Calculated properties

Formula; Space group; Case; Theory; Remark; Result
Bi3SbTe6; -; two-dimensional crystal, +2% uniaxial strain along a shortest lattice vector; r²SCAN; doubtful: the cell may not be fully relaxed; "average distance from each atom to its closest neighbor 3.065 Å; shortest bond length from Te to its first coordination sphere 2.945 Å; maximum distance from Te to its first-shell neighbors 3.302 Å"
ZrTaSi2; Amm2; on the lattice of TiTaSi2; PBE; -; "average distance from each atom to its closest neighbor 2.658 Å; Zr-site bond length averaged over the 12 nearest neighbours 2.837 Å"
Cs4BiTaF12; P-3m1; -3% uniaxial strain along [1-100], other dimensions held; PBE; -; "average distance from each atom to its closest neighbor 2.295 Å; shortest bond length from Cs to its first coordination sphere 2.839 Å; maximum distance from Cs to its first-shell neighbors 3.360 Å"
Sr2TiNbO6; P4/mmm; -3% biaxial strain in the (001) plane, other dimensions held; PBE; -; "average distance from each atom to its closest neighbor 2.104 Å; shortest bond length from Ti to its first coordination sphere 1.943 Å; maximum distance from Ti to its first-shell neighbors 1.987 Å"